| Formula | Space group | System | Method | Remark | Electron effective mass [m0] | experimental value |
|---|---|---|---|---|---|---|
| β-Cu2HgI4 | I-42m | -2.4% biaxial strain in the (100) plane | r2SCAN | - | 0.24 | - |
| trigonal Mg2ZnO3 | P-3m1, no. 164 | +2% biaxial strain in the (0001) plane | revPBE+U+D4 | - | 0.35 | - |
| orthorhombic W2TeO9 | Cmmm, no. 65 | - | r2SCAN | doubtful | 0.28 | - |
| rhombohedral Cu2Cd3P10 | R3m, no. 160 | +1% uniaxial strain along [1-100], other dimensions held | WC | doubtful | 0.22 | - |
| cubic NaPb2O6I | Fm-3m, no. 225 | - | PBEsol | doubtful | 0.73 | - |
| orthorhombic GaAl2As3 | Imm2, no. 44 | -1.2% uniaxial strain along [100] | LDA | doubtful | 0.32 | - |
| 8H-SiC | - | -1.5% uniaxial strain along [0001] | r2SCAN | - | 0.38 | unstrained SiC (6H, P63mc): electron mass = 0.69 m_e |
| SiBr4 | P21/c | at 1.5 GPa | rev-vdW-DF2 | - | 0.57 | - |
| hexagonal LiO | P63/mmc | - | r2SCAN | - | 0.89 | - |
| monoclinic ordered Sn0.75Ge0.25O | Cm, no. 8 | - | rev-vdW-DF2 | - | 0.33 | - |
| monoclinic Mo4S2SeTe5 | Pm, no. 6 | - | PBE | doubtful | 0.60 | - |
| InGa2Al3P6 | Cm | +0.8% uniaxial strain along [001] | PBEsol+D3 | - | 0.33 | - |